First-principles data

- porous carbon-doped oxide (SiCOH) with a methyl-to-silicon ratio of 2:3 (Si27C18O45H54 supercell), one NO molecule, most stable site in a single supercell, center 2.43 Å from the nearest unperturbed host atom, shortest guest–host distance d(O–H) = 2.72 Å, static: r2SCAN+rVV10 (remark: the glass is a bond-switching model; the search can miss sites where the gas takes an electron or reacts) harmonic wavenumber of the guest with the glass held still (highest mode) 1990 cm-1, harmonic wavenumber of the guest with the glass held still (2nd highest mode) 120 cm-1, harmonic wavenumber of the guest with the glass held still (3rd highest mode) 100 cm-1, harmonic wavenumber of the guest with the glass held still (4th highest mode) 80 cm-1, harmonic wavenumber of the guest with the glass held still (5th highest mode) 60 cm-1
- amorphous GeS2 network, one HF molecule, most stable site in a single supercell, center 2.86 Å from the nearest unperturbed host atom, shortest guest–host distance d(H–S) = 2.09 Å, static: r2SCAN+rVV10 (remark: a learned potential made the glass) harmonic wavenumber of the guest with the glass held still (highest mode) 3380 cm-1, harmonic wavenumber of the guest with the glass held still (2nd highest mode) 650 cm-1, harmonic wavenumber of the guest with the glass held still (3rd highest mode) 590 cm-1, harmonic wavenumber of the guest with the glass held still (4th highest mode) 190 cm-1, harmonic wavenumber of the guest with the glass held still (5th highest mode) 80 cm-1, harmonic wavenumber of the guest with the glass held still (6th highest mode) 70 cm-1
- amorphous Y2Si2O7 network, one He atom, most stable site in a single supercell, center 2.56 Å from the nearest unperturbed host atom, shortest guest–host distance d(He–O) = 2.60 Å, static: r2SCAN+rVV10 (remark: a learned potential made the glass) harmonic wavenumber of the guest with the glass held still (highest mode) 300 cm-1, harmonic wavenumber of the guest with the glass held still (2nd highest mode) 170 cm-1, harmonic wavenumber of the guest with the glass held still (3rd highest mode) 120 cm-1